Computed values

## trimethylsilylated amorphous SiO₂ (2.1 OSi(CH3)3 nm⁻², 2.1 OH nm⁻²), etch step (*O)3Si(OH) + HCl(g) → (*O)2SiCl(OH) + *OH (HCl breaking the Si-O back bond), initial coordination shell of the reacting Si: 4 O at 1.61, 1.61, 1.62 and 1.65 Å, scissile bond 1.65 Å, supercell area 1.45 nm²
transition-state theory on HSE06-D3(BJ)//r²SCAN+rVV10 with a CCSD(T) cluster correction results
remark: r2SCAN+rVV10 missed its lab check on barriers; one patch of a glass that a learned potential made; one site of one small amorphous model; the reference surface relaxed to a lower form
log10(r/s⁻¹) for barrier crossing per vacant site from the gas at 1 Torr and 25 °C: -32.2
log10(r/s⁻¹) for barrier crossing per vacant site from the gas at 1 Torr and 250 °C: -17.5
log10(r/s⁻¹) for barrier crossing per vacant site from the gas at 1 Torr and 600 °C: -9.6
decadic logarithm of the barrier-crossing rate constant in s⁻¹ from the adsorbed state at 25 °C: -26.9
decadic logarithm of the barrier-crossing rate constant in s⁻¹ from the adsorbed state at 250 °C: -10.2
decadic logarithm of the barrier-crossing rate constant in s⁻¹ from the adsorbed state at 600 °C: -1.4

## (2×1) phase of H-covered Si(001), reaction SnCl4(g) + H* → SnCl3* + HCl(g) (exchange with a surface group; the two bonds swap partners) at a surface Si atom, in-plane supercell area 2.36 nm²
transition-state theory on RPBE//r²SCAN+rVV10 results
remark: not checked against measurements; a higher saddle may lie on the way; other bonds change too
log10(rate/s⁻¹) per free site from the gas at 1 Torr, 400 °C: -11.8
log10(rate/s⁻¹) per free site from the gas at 1 Torr, 600 °C: -8.6
log10(rate/s⁻¹) per free site from the gas at 1 Torr, 800 °C: -6.5
log10(rate/s⁻¹) per free site from the gas at 1 Torr, 1000 °C: -5.0